Simulation summary

[r²SCAN] MgMn2Sb2 (P-3m1): ρ = 5.20 g/cm3, atomisation energy per atom = 2.92 eV per atom
[r²SCAN] BaPbSn4 (P6/mmm, #191): ρ = 7.30 g/cm3, atomisation energy per atom = 3.29 eV per atom, DOS(E_F) = 0.485 per eV per atom
[r²SCAN] K2S3 (Cmc21): ρ = 2.12 g/cm3, atomisation energy per atom = 3.07 eV per atom; vs experiment: density = 2.102 g/cm³
[r²SCAN] TaGaAl2 (I4/mmm, #139): ρ = 8.09 g/cm3, formation energy with respect to competing phases = -18 meV/atom, atomisation energy per atom = 4.84 eV per atom, DOS(E_F) = 0.13 per eV per atom
[r²SCAN] BaAu4Cd2 (I4/mmm, #139): ρ = 12.39 g/cm3, formation energy with respect to competing phases = -13 meV/atom, atomisation energy per atom = 3.05 eV per atom, DOS(E_F) = 0.25 per eV per atom
[r²SCAN] sodium metaborate (Pnma, #62): ρ = 2.42 g/cm3, formation energy with respect to competing phases = 43 meV/atom, atomisation energy per atom = 5.63 eV per atom; vs experiment: NaBO2 (R-3c): density = 2464 kg/m³ (298 K)
[r²SCAN] Y2GaSbO7 (Imma, #74): ρ = 6.04 g/cm3, formation energy with respect to competing phases = 2 meV/atom, atomisation energy per atom = 5.87 eV per atom
[r2SCAN+rVV10] dibismuth triselenide (C2/m, #12): ρ = 7.15 g/cm3, formation energy with respect to competing phases = 38 meV/atom, atomisation energy per atom = 3.04 eV per atom; vs experiment: Bi2Se3 (R-3m): cohesive energy = 2.62 eV per atom (heats of formation); Bi2Se3 (tetradymite, R-3m): density = 7.51 g/cm³
[r²SCAN] Ca4P2HI (R-3m): ρ = 2.83 g/cm3, formation energy with respect to competing phases = 77 meV/atom, atomisation energy per atom = 3.64 eV per atom
[r²SCAN] YCrB4-type TmAlB4: ρ = 6.68 g/cm3, formation energy with respect to competing phases = -23 meV/atom, DOS(E_F) = 0.09 per eV per atom
[r2SCAN+rVV10] Ti2Mo3Si3 (P1): ρ = 6.78 g/cm3, atomisation energy per atom = 5.93 eV per atom, DOS(E_F) = 0.589 per eV per atom
[r2SCAN+rVV10] K2ZnTiSe4 (I-4, #82): ρ = 3.61 g/cm3, formation energy with respect to competing phases = 72 meV/atom, atomisation energy per atom = 3.63 eV per atom